Calculated properties

PdHgF6 (space group R-3, No. 148)
functional: r2SCAN meta-GGA
V/N: 14 Å³ per atom

BaBeSiO4 (space group Cm, No. 8)
functional: GGA-PBEsol
computed direct gap Eg,dir: 4.780 eV

Ag2CdSiSeTe3 (space group Cm, No. 8), -3.6% biaxial strain in the (100) plane
functional: HISS
lowest zone-centre optic mode frequency (negative when imaginary): 29.88 cm-1

V2CdCl6 (space group C2/m)
functional: r2SCAN+D3(BJ)
remark: not the ground state
computed E_gap: 2.0 eV

CaMgPd2Ga2 (space group P-3m1, No. 164)
functional: r2SCAN meta-GGA
product of resistivity and electron mean free path along the c direction: 21.66 10⁻¹⁶ Ω m²

MgLaNi2P2 (space group P-3m1, No. 164), -1.5% biaxial strain in the (11-20) plane
functional: MACE-MPA-0 (machine-learned potential)
lowest zone-centre optic mode frequency (negative when imaginary): 95.37 cm-1

Rh2Ni (space group Immm, No. 71)
functional: GGA-PBEsol
polycrystalline shear wave velocity: 3.353 km/s
Debye temperature from elastic constants: 479.7 K

Ca3SeC3 (space group P-6m2, No. 187)
functional: rev-vdW-DF2
Debye temperature from elastic constants: 403.4 K

Ti3CuAl2 (space group P2/m, No. 10)
functional: HSE06 hybrid DFT
electronic DOS in a window of about ±0.2 eV centered on the Fermi energy: 0.635 states/eV per atom

CaZrV2O8 (space group I-4m2, No. 119)
functional: r2SCAN meta-GGA
remark: without LO-TO splitting
top zone-centre optical mode: 921 cm-1

InB3Sb4 (space group R3m, No. 160), at 10 GPa
functional: PET-OMAD-S (machine-learned potential)
V/N: 19 Å³ per atom

Al7N2P5 (space group R3m, No. 160)
functional: r2SCAN meta-GGA
lowest zone-centre optic mode frequency (negative when imaginary): 60.72 cm-1